Calculated properties

formula  space group  case  theory  result
tetragonal SrCuO2  -  Cr atom occupying a Cu lattice site, 1 out of 8  PBEsol  D(E) averaged from about 0.4 eV below to about 0.4 eV above EF 0.262 states/eV per atom; spin polarisation in the vicinity of the Fermi level 38.32 %; M_tot per cell 2.93 Bohr magnetons; maximum local spin moment 2.112 Bohr magnetons
cubic Mg3CdS4  P-43m  -  HSE06  calculated band-gap energy 3.8 eV
tetragonal HfPb5O8  P-4b2  large pair separation  r²SCAN  calculated max. energy gap near EF 1.984 eV; calculated energy separation between the highest filled and lowest empty states 1.984 eV
monoclinic Sc4Sb2PS  P2/m  neutral Sb-on-S antisite, cell size N_atoms = 32  r²SCAN  D(E) averaged from about 0.4 eV below to about 0.4 eV above EF 0.291 states/eV per atom